Calculated properties

r2SCAN meta-GGA run on monoclinic Ta2NbO8 (P2) finished: ΔHf = -2.85 eV atom⁻¹